Computed values

- Cr₄Zr₂Ge₃C₃ in C2/c, monoclinic: DFT (r2SCAN) Zr 4d projected DOS at the Fermi level (states/eV per Zr atom) 0.48, Cr 3d projected DOS at the Fermi level (states/eV per Cr atom) 0.86, Ge 4s projected DOS at the Fermi level (states/eV per Ge atom) 0.023, Ge 4p projected DOS at the Fermi level (states/eV per Ge atom) 0.22, C 2p projected DOS at the Fermi level (states/eV per C atom) 0.068
- Au₃Cu₂ in I4/mmm, tetragonal: DFT (r2SCAN) Cu 3d projected DOS at the Fermi level (states/eV per Cu atom) 0.099, Au 5d projected DOS at the Fermi level (states/eV per Au atom) 0.092
- CuZrGe₂ in P4/nmm, tetragonal: DFT (r2SCAN) Zr 4d projected DOS at the Fermi level (states/eV per Zr atom) 0.80, Cu 3d projected DOS at the Fermi level (states/eV per Cu atom) 0.14, Ge 4s projected DOS at the Fermi level (states/eV per Ge atom) 0.019, Ge 4p projected DOS at the Fermi level (states/eV per Ge atom) 0.26
- La5CoAu2 in Pbam: DFT (r2SCAN) La 5d projected DOS at the Fermi level (states/eV per La atom) 1.20, La 4f projected DOS at the Fermi level (states/eV per La atom) 0.13, Co 3d projected DOS at the Fermi level (states/eV per Co atom) 0.39, Au 5d projected DOS at the Fermi level (states/eV per Au atom) 0.073
- La2In in P-6m2: DFT (r2SCAN) La 5d projected DOS at the Fermi level (states/eV per La atom) 0.71, La 4f projected DOS at the Fermi level (states/eV per La atom) 0.091, In 5s projected DOS at the Fermi level (states/eV per In atom) 0.016, In 5p projected DOS at the Fermi level (states/eV per In atom) 0.52
- HfCo4Al in F-43m: DFT (r2SCAN) Hf 5d projected DOS at the Fermi level (states/eV per Hf atom) 0.40, Co 3d projected DOS at the Fermi level (states/eV per Co atom) 1.32, Al 3p projected DOS at the Fermi level (states/eV per Al atom) 0.31
- Ag₄Te₃S₈ in R-3m, rhombohedral: DFT (r2SCAN) Ag 4d projected DOS at the Fermi level (states/eV per Ag atom) 0.12, Te 5s projected DOS at the Fermi level (states/eV per Te atom) 0.001, Te 5p projected DOS at the Fermi level (states/eV per Te atom) 0.081, S 3p projected DOS at the Fermi level (states/eV per S atom) 0.15
- SnZnCaSr in F-43m, cubic: DFT (r2SCAN) Sr 4d projected DOS at the Fermi level (states/eV per Sr atom) 0.078, Ca 3d projected DOS at the Fermi level (states/eV per Ca atom) 0.060, Zn 3d projected DOS at the Fermi level (states/eV per Zn atom) 0.00, Sn 5s projected DOS at the Fermi level (states/eV per Sn atom) 0.002, Sn 5p projected DOS at the Fermi level (states/eV per Sn atom) 0.041
- CuTaGe in Pnma, orthorhombic: DFT (r2SCAN) Ta 5d projected DOS at the Fermi level (states/eV per Ta atom) 0.16, Cu 3d projected DOS at the Fermi level (states/eV per Cu atom) 0.023, Ge 4s projected DOS at the Fermi level (states/eV per Ge atom) 0.002, Ge 4p projected DOS at the Fermi level (states/eV per Ge atom) 0.030
- CuNi₃Co₂ in P4/mmm, tetragonal: DFT (r2SCAN) Co 3d projected DOS at the Fermi level (states/eV per Co atom) 0.93, Ni 3d projected DOS at the Fermi level (states/eV per Ni atom) 0.57, Cu 3d projected DOS at the Fermi level (states/eV per Cu atom) 0.16
- NiCo₂Si in I-4m2, tetragonal: DFT (r2SCAN) Co 3d projected DOS at the Fermi level (states/eV per Co atom) 1.02, Ni 3d projected DOS at the Fermi level (states/eV per Ni atom) 0.39, Si 3p projected DOS at the Fermi level (states/eV per Si atom) 0.26
- GaAg₆Mg₅ in Immm, orthorhombic: DFT (r2SCAN) Ag 4d projected DOS at the Fermi level (states/eV per Ag atom) 0.030, Ga 4s projected DOS at the Fermi level (states/eV per Ga atom) 0.091, Ga 4p projected DOS at the Fermi level (states/eV per Ga atom) 0.44
- Cu₄LaSr₂O₈ in Cmmm, orthorhombic: DFT (r2SCAN) Sr 4d projected DOS at the Fermi level (states/eV per Sr atom) 0.010, La 5d projected DOS at the Fermi level (states/eV per La atom) 0.007, La 4f projected DOS at the Fermi level (states/eV per La atom) 0.006, Cu 3d projected DOS at the Fermi level (states/eV per Cu atom) 0.25, O 2p projected DOS at the Fermi level (states/eV per O atom) 0.12
- Au₃NiHf₂ in P4mm, tetragonal: DFT (r2SCAN) Hf 5d projected DOS at the Fermi level (states/eV per Hf atom) 0.40, Ni 3d projected DOS at the Fermi level (states/eV per Ni atom) 0.15, Au 5d projected DOS at the Fermi level (states/eV per Au atom) 0.033
- Mo₈V₂Ta in C2/m, monoclinic: DFT (r2SCAN) Ta 5d projected DOS at the Fermi level (states/eV per Ta atom) 0.38, V 3d projected DOS at the Fermi level (states/eV per V atom) 0.64, Mo 4d projected DOS at the Fermi level (states/eV per Mo atom) 0.36
- Mo₅WNb₆ in Immm, orthorhombic: DFT (r2SCAN) Nb 4d projected DOS at the Fermi level (states/eV per Nb atom) 0.37, W 5d projected DOS at the Fermi level (states/eV per W atom) 0.52, Mo 4d projected DOS at the Fermi level (states/eV per Mo atom) 0.53
- Pt₄RuSc₅ in P4/mmm, tetragonal: DFT (r2SCAN) Sc 3d projected DOS at the Fermi level (states/eV per Sc atom) 0.40, Ru 4d projected DOS at the Fermi level (states/eV per Ru atom) 0.21, Pt 5d projected DOS at the Fermi level (states/eV per Pt atom) 0.24
- AlLa₃O in Pm-3m, cubic: r²SCAN+rVV10 La 5d projected DOS at the Fermi level (states/eV per La atom) 0.64, La 4f projected DOS at the Fermi level (states/eV per La atom) 0.093, Al 3p projected DOS at the Fermi level (states/eV per Al atom) 0.068, O 2p projected DOS at the Fermi level (states/eV per O atom) 0.025
- MnPtCuGa in F-43m: DFT (r2SCAN) Mn 3d projected DOS at the Fermi level (states/eV per Mn atom) 0.37, Pt 5d projected DOS at the Fermi level (states/eV per Pt atom) 0.23, Cu 3d projected DOS at the Fermi level (states/eV per Cu atom) 0.094, Ga 4s projected DOS at the Fermi level (states/eV per Ga atom) 0.054, Ga 4p projected DOS at the Fermi level (states/eV per Ga atom) 0.31
- MgNi2P in Pnma: DFT (r2SCAN) Ni 3d projected DOS at the Fermi level (states/eV per Ni atom) 0.42, P 3p projected DOS at the Fermi level (states/eV per P atom) 0.30
- AuPd₆Fe in P4/mmm, tetragonal: DFT (r2SCAN) Fe 3d projected DOS at the Fermi level (states/eV per Fe atom) 0.40, Pd 4d projected DOS at the Fermi level (states/eV per Pd atom) 0.78, Au 5d projected DOS at the Fermi level (states/eV per Au atom) 0.22
- ZnMn₂CrN in P4/mmm, tetragonal: DFT (r2SCAN) Cr 3d projected DOS at the Fermi level (states/eV per Cr atom) 0.32, Mn 3d projected DOS at the Fermi level (states/eV per Mn atom) 0.21, Zn 3d projected DOS at the Fermi level (states/eV per Zn atom) 0.009, N 2p projected DOS at the Fermi level (states/eV per N atom) 0.034
- La4NiGa12 in Im-3m: DFT (r2SCAN) La 5d projected DOS at the Fermi level (states/eV per La atom) 0.23, La 4f projected DOS at the Fermi level (states/eV per La atom) 0.063, Ni 3d projected DOS at the Fermi level (states/eV per Ni atom) 0.20, Ga 4s projected DOS at the Fermi level (states/eV per Ga atom) 0.041, Ga 4p projected DOS at the Fermi level (states/eV per Ga atom) 0.14
- ZrPdIn in P-62m: DFT (r2SCAN) Zr 4d projected DOS at the Fermi level (states/eV per Zr atom) 0.87, Pd 4d projected DOS at the Fermi level (states/eV per Pd atom) 0.19, In 5s projected DOS at the Fermi level (states/eV per In atom) 0.019, In 5p projected DOS at the Fermi level (states/eV per In atom) 0.14